## 4H-SiC in P63mc, C on Si's site next to Ti on Si's site, 4H polytype, charge -1, spin 1/2, on the quasi-cubic site of Si and the quasi-cubic site of Si, about C1 symmetry
PBEsol on HSE06 geometries results
net unpaired spin on all carbon atoms combined: 0.21 electrons
net unpaired spin on all silicon atoms combined: 0.29 electrons
net unpaired spin on all titanium atoms combined: 0.50 electrons